Calculated properties

We ran SevenNet-l3i5+D3(BJ) (machine-learned potential) on Hf2TiGeO8 in C222 and found that its ΔE_f is -2.92 eV per atom.

We ran r2SCAN meta-GGA on CsRb2RhF6 in R-3 and found that its cell volume per atom is 20.2 Å3/atom.